DFT results

crystal, space group, system, observed, theory, remark, electron work function [eV]
orthorhombic In3NPAs, Imm2, "(100) surface, 8.0 Å film", -, GGA-PBEsol, -, 4.80
orthorhombic TiNb2C3, Immm, "(010) surface, 4.4 Å film", -, GGA-PBE, -, 3.50
Fe2NiSi, F-43m, "(110) surface, 3.9 Å film", -, GGA-PBE, -, 4.59
alpha-Ta2C, -, "(10-10) surface, 13.5 Å film", -, GGA-PBE, -, 3.68
orthorhombic CrAs, -, "(100) surface, 11.2 Å film", -, r²SCAN, "doubtful: the cells may differ in a second way, such as a distortion that only some of them made, so their differences needn't come from the stated change", 5.05
orthorhombic TiSi, Cmmm, "(010) surface, 12.3 Å film", -, GGA-PBEsol, -, 3.67
orthorhombic Ni2MnGe2, Cmcm, "(001) surface, 9.9 Å film", -, GGA-PBEsol, -, 4.80
orthorhombic OsS2, Pnnm, "(100) surface, 18.0 Å film", -, LDA, -, 5.15
cubic Fe, Fm-3m, "(001) surface, 6.8 Å film", "Fe (bcc, Im-3m): work function = 4.68 eV (single crystal, (001) face)", GGA-PBE, doubtful, 4.91
orthorhombic TiSe, Pnma, "(001) surface, 6.2 Å film", -, r²SCAN, -, 3.98
Ni, -, "slab model of the (110) surface, about 7 Å thick, with Cu for the outermost Ni", -, GGA-PBEsol, -, 4.62
In2GaN2As, Imm2, "(010) surface, 3.7 Å film", -, r²SCAN, -, 3.63
trigonal GeSiC, P3m1, "(11-20) surface, 8.3 Å film", -, GGA-PBE, -, 4.33
orthorhombic Co2Rh, Immm, "(010) surface, 7.2 Å film", -, GGA-PBE, -, 4.61
orthorhombic WTa, Cmmm, "(100) surface, 4.8 Å film", -, r²SCAN, -, 3.64
ZrNbN2, P-6m2, "(11-20) surface, 9.2 Å film", -, optB88-vdW, -, 4.07